Simulation summary

With PBE, we obtain for the V_Si^0 defect in willemite-II N4Si3 (28-atom cell, N-rich) a defect formation energy of 7.81 eV.
With r2SCAN, we obtain for the (110) surface of YScN2 (space group P4/mmm) (11.8 Å film) an ionization potential of 3.34 eV.